compound	space group	system	functional	remark	result
HInO$_{2}$	Pmn2$_{1}$	(100) facet, 10.0 Å thick film	PBE	-	valence band maximum below the vacuum level 6.5 eV
LiFeP	P4/nmm	(100) surface, 9.1 Å film	PBEsol	doubtful	electron work function 4.3 eV
Cd$_{2}$TiSnO$_{6}$	R3	-	PBEsol	-	mass density 6.506 g cm⁻³; mean NN distance 2.025 Å; a-axis length 5.380 Å; cell parameter along the c axis 14.89 Å; mean nearest-neighbour (NN) distance of titanium for a coordination number of 6 1.989 Å; mean nearest-neighbour (NN) distance of tin for a coordination number of 6 2.084 Å
Ga2NAs	R3m	-	PBE+D3	-	average DOS within approximately ±0.2 eV of the Fermi level 0.133 states/eV per atom